Simulation summary

formula & symmetry & case & method & remark & result & measured \\
\hline
cubic carbon (C) & Fd$\bar{3}$m & - & PBEsol & - & cell length a 3.554 Å & a = 3.56 Å (diamond) \\
cleavage of bromine from surface-bound AlH$_{2}$Br, with AlH$_{2}$ and Br both staying adsorbed, on Al$_{3}$Ta(110) terminated by aluminum & - & - & harmonic transition-state theory on rev-vdW-DF2 & this method missed its lab check on barriers & 200 °C forward rate constant, log10(k/s⁻¹) 7.0; 300 °C forward rate constant, log10(k/s⁻¹) 8.0; 400 °C forward rate constant, log10(k/s⁻¹) 8.8; log10 k$_{b}$ (s⁻¹ per site, unit coverages) at 300 °C 11.2; reactive sticking coefficient at 300 °C (log10) 0.0 & - \\
wurtzite-phase ZnO(0001), hydroxylated at 5.6 bridging OH per nm², with a subsequently adsorbed load of 3.7 HF per nm² & - & removal of one surface atom as H2O(g), 1.08 nm² cell & HSE06//r2SCAN+rVV10 & not checked against measurements; a rebuilt layer, which a real surface needn't reach; an upper bound; the polar slab has an unscreened field & lowest-energy removal cost among the sites examined, any ligands taken off the surface 1.16 eV & - \\
amorphous indium gallium zinc oxide with an atomic ratio of In:Ga:Zn = 5:1:6 & - & O atom (bonded to 1 In and 3 Zn; 3.95 Å from the defect) at interstitial H (charge +1; as a hydroxyl; nearest metals Zn at 2.2 Å, Zn at 2.5 Å, In at 2.6 Å, In at 2.7 Å and Ga at 2.9 Å) & LAK on r2SCAN geometries & such values missed their lab check; a learned potential made the glass & ¹⁷O quadrupole coupling constant (C_Q) -2.36 MHz & - \\
the reaction Si(CH3)3* → Si(CH3)2* + CH3* on Ir(111) & - & - & r2SCAN+rVV10//rev-vdW-DF2 & not checked against measurements & energy of reaction with all species adsorbed separately -0.58 eV & - \\
a-Al$_{2}$O$_{3}$ (7.2 F/nm²) & - & surface O atom (bonded to 3 Al, and to Zr of the adsorbate; 1.7 Å below the adsorbate-free surface's top heavy atom) beside intact adsorbed ZrCl4, coverage 0.90 per nm² & r2SCAN+rVV10 & one small patch, and a learned potential made the glass; the surface is metastable, as it has a lower form; a bond of the surface opens & shortest O-Al bond distance 1.90 Å; largest bond length d(O–Al) 1.97 Å; O(surface)-Zr(adsorbate) bond distance 2.50 Å & - \\
overlayer of CO on Si-terminated MnP-type RhSi(011) (axes b < a < c) & - & 1.58 nm² cell & r2SCAN+rVV10//rev-vdW-DF2 & not checked against measurements; lies above a mixture of thinner and denser layers in rev-vdW-DF2 & average adsorption energy per adsorbate at a coverage of 7.6 nm⁻² (negative if bound) -1.13 eV & - \\
AlBr$_{2}$* → AlBr* + Br* on W(110) & - & - & rev-vdW-DF2 & the barrier may be far too high, as the path may not begin at the reactant's lowest pose; the path may not begin at the reactant's pose; the saddle is mainly another motion than the bond's breaking & Al-Br separation at the saddle point for the dissociating bond 2.51 Å; imaginary frequency of the transition state (magnitude, rigid slab) 29 cm-1; total net Bader charge of the adsorbed species in the TS geometry -0.19 e; ZPE correction to the forward barrier -0.01 eV & - \\
water-induced Si–O bond scission in aqueous Si(OSiH$_{3}$)$_{2}$Cl-OSiH$_{3}$ (a molecular model of SiO$_{2}$) & - & 3 further explicit waters, in pure water, associative path & LC-ωPBE-D3(BJ)/SMD//B3LYP-D4 & this method missed its lab check & ΔG‡ at 25 °C (maximum rise in G from the reactants or any prior minimum) 64.5 kJ/mol; log10 k (Eyring, per bond, k in s⁻¹, 25 °C, pure water) 1.5 & - \\
Mg,O-codoped wurtzite Al$_{0.67}$Sc$_{0.33}$N with 4.17% of the cation sites occupied by Mg and 4.17% of the anion sites by O & - & stress-free, one quasi-random Al30Sc16Mg2N46O2 cell, lowest unconstrained path found for polarization reversal in 48 formula units & r2SCAN+rVV10 & - & volume per cation site at the transition state 22.06 Å3; c/a ratio at the saddle point 1.277; calculated bandgap energy (at the transition state) 2.05 eV & - \\
InP (F-43m) with Be on 3.7% of the In sites (7.3×10²⁰ cm⁻³) & - & periodic array of neutral dopants, at the undoped r2SCAN+rVV10 lattice, no spin-orbit coupling & r2SCAN & not checked against measurements & ε$_{v}$ − ε$_{F}$ for the undoped host with a jellium background at matched hole concentration 0.195 eV & - \\
the gas-phase ion-pair formation e⁻ + SiH2(py) → SiH2⁻ + pyridine⁺ + e⁻ & - & py: pyridine & ωB97M-V//ωB97X-D3(BJ) & not checked against measurements & thermodynamic energy threshold E$_{thr}$ at 0 K 9.38 eV & - \\
amorphous indium gallium zinc oxide with an atomic ratio of In:Ga:Zn = 3:2:1 & - & In atom (bonded to 6 O; 3.82 Å from the defect) at interstitial H (charge -1; as a hydroxyl; nearest metals Zn at 2.5 Å, Ga at 2.5 Å, In at 2.7 Å, In at 2.8 Å and Ga at 3.0 Å) & HSE06 on r2SCAN geometries & such values missed their lab check, which had only other elements; a learned potential made the glass; metals trap two of the electrons, and in HSE06 such forms are almost never as stable as charge +1 & ¹¹⁵In C_Q 183 MHz & - \\
hexagonal Pt$_{2}$Si$_{3}$ & P6$_{3}$/mmc & r2SCAN structure & r2SCAN + Boltzmann transport with a constant mean free path & this method missed its lab check & apparent charge-carrier density from the modulus of the mean Hall constant at 295 K 3.70 ×10²² cm⁻³; Hall mobility at 295 K normalized to a 1 nm mean free path 1.27 cm²/(V s) & - \\
thermal ALD recipe for RuAl that doses RuO$_{4}$ and then AlH$_{3}$(N(CH$_{3}$)$_{3}$) onto the Al-terminated RuAl(100) substrate & - & doses: 10 Pa for 2 s then 100 Pa for 10 s, with 5 s purges & a mean-field microkinetic model on r2SCAN+rVV10//rev-vdW-DF2 (worse than guessing on published processes) & this model missed its lab check; saturation is unsure, as dense layers rebuild the surface; no growth of RuAl, with solid Al2O3 favoured; that may be false, as this functional puts deposition too far uphill; not yet steady & net Al deposition per ALD cycle at 100 °C 0.00 atoms/nm²; net Ru deposition per ALD cycle at 100 °C 0.00 atoms/nm²; net Al deposition per ALD cycle at 200 °C 0.036 atoms/nm²; net Ru deposition per ALD cycle at 200 °C 0.00 atoms/nm² & - \\
solid C5H10Si (SMILES C#C[Si](C)(C)C) & - & molecular crystal, space group P21, 6 formula units per primitive cell & r2SCAN-D4//rev-vdW-DF2 & the same calculation in rev-vdW-DF2 missed its lab check on differences between like compounds & ΔE$_{sub}$ (static, no vibrations) 47.7 kJ/mol; sublimation enthalpy ΔH$_{sub}$ at 298 K 43.5 kJ/mol; change in D4 dispersion energy on sublimation (static, gas minus crystal) 29.5 kJ/mol & - \\